According to DFT (r2SCAN), Cs2HgSe (space group Fm-3m) (on the lattice of Cs2HgTe) has a bulk modulus of 8 GPa.
According to MACE-MPA-0 (machine-learned potential), Ag2AlInSe4 (space group Aem2) has a bulk modulus of 43 GPa.
According to PET-OMat-S (machine-learned potential), Mg2SSe (space group P3m1) has a bulk modulus of 49 GPa.
At the DFT-PBEsol level, AlGa2Sb3 (space group I-4m2) shows a bulk modulus of 53 GPa.